Computed values

Hf3ZrO8 (P-42m) by DFT (PBEsol) (remark: doubtful: two programs disagree under PBEsol) → static dielectric constant 71.4
hexagonal lutetium orthoaluminate (P6$_{3}$/mmc, No. 194) by DFT (PBEsol) → static dielectric constant 15.6 [measured: LuAlO3 (orthorhombic, Pnma): static permittivity 12 (film, accumulation capacitance)]